Computed values

Calculations on a Tl_Si center in diamond cubic Si [Fd-3m] (charge 0, spin 1/2, about C3v symmetry, nucleus: Si with 4 Si at 2.35 to 2.36 Å, 6.14 Å from the atom with the most spin, mean of 3 alike) with HSE06 (remark: probably depends on the cell's size; the isotropic part lacks core polarization) yield an isotropic ²⁹Si hyperfine coupling a of -3.91 MHz and an axial ²⁹Si hyperfine coupling b (A∥ = a + 2b) of -3.69 MHz.